{"compound": "wz-GaN:Mg,Zr with 8.33% Mg and 8.33% Zr as percentages of all cation sites", "system": "zero stress, single Ga40Mg4Zr4N48 SQS, lowest-energy unconstrained switching path found, 48 f.u. reversed", "method": "r2SCAN+rVV10", "remark": "not checked against measurements", "ΔE_sw (switching barrier) [meV per formula unit]": 102.6}
{"compound": "organosilicate glass (SiCOH) with two methyl groups to three Si (modelled as Si27C18O45H54)", "system": "one He atom, at one cell's bottleneck, centred 1.77 Å from the nearest atom of the undisturbed glass, closest contact He to H 2.18 Å, at the transition state", "method": "r2SCAN+rVV10", "remark": "the glass is a bond-switching model", "highest harmonic frequency of the guest (host atoms fixed) [cm^-1]": 230, "2nd highest guest harmonic frequency in the frozen-host approximation [cm^-1]": 120}
{"compound": "gaseous InH3(py)", "system": "name: trihydrido(pyridine)indium", "method": "r2SCAN-D4//ωB97X-D3(BJ)", "remark": "not checked against measurements", "first vertical ionization energy [eV]": 8.90, "adiabatic ionisation potential (AIP) for forming the cation as weakly bound fragments [eV]": 7.29, "vertical electron affinity [eV]": 0.26, "adiabatic electron affinity (EA_a) [eV]": 0.70, "anion VDE [eV]": 0.92}
{"compound": "gas-phase reaction ZrCl3(StBu) → ZrCl3(SH) + Me2C=CH2", "method": "r2SCAN-D4//PBE0-D3(BJ)", "remark": "not checked against measurements", "ΔrH(298 K) [kJ/mol]": 79.7}
{"compound": "β-trisilicon tetranitride", "space_group": "P63/m", "system": "substitutional Ge impurity at the N site (Ge_N), charge -2, spin 1/2, on the N site with 3 Si at a mean 1.74 Å, about Cs symmetry, nucleus: Si with 3 N at 1.77 to 1.83 Å and 1 Ge at 2.19 Å, with the most spin", "method": "HSE06", "remark": "this charge is never the stable one", "atomic spin population (Voronoi partitioning) [electrons]": 0.318, "atomic s spin population ρ_s (PAW sphere) [electrons]": 0.039, "local p-channel spin population (PAW-sphere projection) [electrons]": 0.081, "d-orbital spin population in the atom's PAW sphere [electrons]": 0.032}
{"compound": "diamond cubic elemental silicon", "space_group": "Fd-3m", "system": "C–S complex (C_i–S_Si), μ_tot(q = +1) = 1 μB, μ_tot(q = 0) = 0 μB", "method": "DD-r2SCAN", "remark": "the same atoms are lower as another defect", "(0/+1) defect level above the top of the valence band [eV]": 0.17, "(0/+1) defect level below the bottom of the conduction band [eV]": 0.97}
{"compound": "the reaction SiHI* → SiI* + H* on Si-terminated TiSi(210) (axes b < c < a)", "method": "rev-vdW-DF2", "remark": "not checked against measurements", "surface reaction energy ΔE, each adsorbate in its own cell [eV]": 0.26}
{"compound": "reaction Ir(cod)* → Ir(cyclo[CH2CH2CHCHCH2CHCHCH])* + H* on Al/Ir-terminated IrAl(110)", "system": "cod: 1,5-cyclooctadiene", "method": "harmonic transition-state theory on rev-vdW-DF2", "remark": "this method missed its lab check on barriers", "log10(k_f/s⁻¹) at 200 °C": 3.1, "log10(k_f/s⁻¹) at 300 °C": 4.8, "log10(k_f/s⁻¹) at 400 °C": 6.0, "log10 of the reverse rate coefficient in s⁻¹ per surface site at 300 °C, for unit coverages of the reacting species": 4.3}
{"compound": "isolated neutral Ne–Ru atom pair", "system": "lowest electronic state found, relative to the separated-atom limit", "method": "scalar-relativistic PBE0", "remark": "not checked against measurements", "interaction energy ΔE_int at 1.8 Å [eV]": 2.696, "interaction energy ΔE_int at 2 Å [eV]": 1.276, "interaction energy ΔE_int at 2.2 Å [eV]": 0.643, "interaction energy ΔE_int at 2.4 Å [eV]": 0.339, "interaction energy ΔE_int at 2.6 Å [eV]": 0.183, "interaction energy ΔE_int at 2.8 Å [eV]": 0.098}
{"compound": "elementary step PtCl(CO)* → PtCl* + CO* on Si-terminated PtSi(011) (b < a < c setting)", "method": "harmonic transition-state theory on r2SCAN+rVV10//rev-vdW-DF2", "remark": "the same calculation in rev-vdW-DF2 missed its lab check on barriers", "log10(k_f/s⁻¹) at 200 °C": -2.6, "log10(k_f/s⁻¹) at 300 °C": 0.1, "log10(k_f/s⁻¹) at 400 °C": 2.0, "log10 of the reverse rate coefficient in s⁻¹ per surface site at 300 °C, for unit coverages of the reacting species": 9.3}
{"compound": "gaseous TaHF", "system": "name: fluorohydridotantalum", "method": "ωB97X-D3(BJ)", "remark": "a ground state's spin is unsure", "energy of zero-point vibrations [eV]": 0.175}
{"compound": "the reaction SiBrCH3* → CH3* + SiBr* on Si-terminated hexagonal MoSi2(10-11)", "method": "harmonic transition-state theory on RPBE//rev-vdW-DF2", "log10(k_f/s⁻¹) at 200 °C": 0.3, "log10(k_f/s⁻¹) at 300 °C": 2.4, "log10(k_f/s⁻¹) at 400 °C": 3.9, "log10 of the reverse rate coefficient in s⁻¹ per surface site at 300 °C, for unit coverages of the reacting species": -0.1}